crystal & symmetry & theory & result & measured \\
\hline
magnesium palladium antimonide (Mg$_2$Pd$_9$Sb) & No. 123 & r2SCAN & DOS(E$_F$) (with SOC) 0.80 per eV per atom & - \\
SrHf(PO$_4$)$_2$ & No. 147 & r2SCAN & electron effective mass in the ab plane 1.0 m_0; conduction-band effective mass along c 1.2 m_0 & - \\
RuRh$_4$Ga$_5$ intermetallic & No. 123 & r2SCAN & occupation n_4p per Ga atom 2.0; gallium 4p band centre (filled states only, Fermi level at zero) -4.67 eV & - \\
VOF$_3$ & No. 33 & HSE06 & computed E$_g$ 5.11 eV & - \\
La$_6$In$_2$ON & No. 225 & r²SCAN+rVV10 & plasma frequency 3.12 eV; rms band velocity at the Fermi level 4.76 ×10⁵ m/s; ρλ 25.1 ×10⁻¹⁶ Ω m² & - \\
In2NpSbO8 & Cmmm & r2SCAN & spacing between the uppermost valence band and the next one of like spin 0.47 eV & - \\
sodium zinc indium fluoride (Na$_2$ZnInF$_8$) & No. 10 & r2SCAN & occupation n_2p per F atom 5.7; fluorine 2p band centre (filled states only, valence band top at zero) -1.27 eV & - \\
V$_2$CSb & No. 194 & r2SCAN & V/N 13.6 A^3/atom & - \\
rubidium tungsten oxide (Rb$_2$W$_2$O$_7$) & No. 14 & HSE06 & computed E$_g$ 3.93 eV & - \\
LaMgPd$_2$ intermetallic & No. 59 & r2SCAN & ΔH$_f$ -0.74 eV atom⁻¹ & - \\
yttrium silver carbide (Y$_6$Ag$_2$C) & No. 14 & r2SCAN & Y-4d N(E$_F$) per eV per Y atom 1.21; Ag-4d N(E$_F$) per eV per Ag atom 0.057; C-2p N(E$_F$) per eV per C atom 0.16 & - \\
silver rhenium fluoride (Ag$_6$ReF$_{12}$) & No. 148 & r2SCAN & avg. Bader charge (Ag) 0.92 e; avg. Bader charge (Re) 2.76 e; avg. Bader charge (F) -0.69 e & - \\
ordered Ta$_{0.2}$Nb$_{0.8}$Mn & No. 123 & r2SCAN & imaginary part of the dielectric constant due to interband transitions at 0.5 eV 4.5; imaginary part of the dielectric constant due to interband transitions at 0.75 eV 2.9; imaginary part of the dielectric constant due to interband transitions at 1 eV 13; imaginary part of the dielectric constant due to interband transitions at 1.25 eV 25; imaginary part of the dielectric constant due to interband transitions at 1.5 eV 35; imaginary part of the dielectric constant due to interband transitions at 2 eV 46 & - \\
lorandite (TlAsS$_2$) & - & r²SCAN+rVV10 & ΔE$_{hull}$ 0.0 meV per atom; cohesion energy 3.22 eV atom⁻¹; volumetric mass density 5.54 g/cm^3; formation energy with SOC -0.291 eV atom⁻¹ & density 5.53 g/cm³ (lorandite, specific gravity of mineral) \\
ordered Ba$_{0.5}$Sr$_{1.5}$Ag & No. 12 & r2SCAN & mean Bader atomic volume of barium 40.2 Å³; mean Bader atomic volume of strontium 42.0 Å³; mean Bader atomic volume of silver 43.9 Å³ & - \\
barium copper tin arsenide (BaCuSnAs$_2$) & No. 12 & r²SCAN+rVV10 & DOS(E$_F$) (with SOC) 0.42 per eV per atom & - \\